At the r²SCAN level, MgZnFe4O8 in R3m, rhombohedral shows a ΔH_f of -1.9 eV per atom.

According to r2SCAN+rVV10, RaBa2TiS5 in I4/mcm, tetragonal has a ΔH_f of -2.2 eV per atom.

At the PBE level, ScCuSn in F-43m, cubic shows a ΔH_f of -0.5 eV per atom.

At the r²SCAN level, LiSi2BO6 in P1 shows a ΔH_f of -2.8 eV per atom.

At the r²SCAN level, LaAu2 in P6/mmm, hexagonal (no spin) shows a ΔH_f of -0.9 eV per atom.

According to r²SCAN, Fe4BeP in I422, tetragonal has a ΔH_f of -0.2 eV per atom.

According to r2SCAN+U, CrTaV2O6 in R3 has a ΔH_f of -2.6 eV per atom.

According to r²SCAN, LiGdCuI5 in I-4, tetragonal has a ΔH_f of -1.1 eV per atom.

At the r²SCAN level, FeB-type HfSi in Pnma shows a ΔH_f of -0.9 eV per atom. Experiment gives it a formation enthalpy of -0.737 eV/atom (298 K, listed as formation energy).

At the r²SCAN level, Lu2Zr3O9 in P1 shows a ΔH_f of -3.8 eV per atom.

At the PBE level, sodium orthostannate (Na4SnO4) in P-1, triclinic shows a ΔH_f of -1.5 eV per atom.

According to r2SCAN+rVV10, Cs2LiCeBr6 elpasolite has a ΔH_f of -2.1 eV per atom.

At the PBE level, calcium nitride hydride (Ca2NH) in Fd-3m, cubic shows a ΔH_f of -0.8 eV per atom.

At the r²SCAN level, SrPt(CN)2 in R-3m, rhombohedral shows a ΔH_f of -0.4 eV per atom.

According to r2SCANh, alpha-sodium hexafluoroarsenate has a ΔH_f of -2.6 eV per atom.

According to r2SCAN+rVV10, NaCaFe4P4 in Cmmm, orthorhombic has a ΔH_f of -0.6 eV per atom.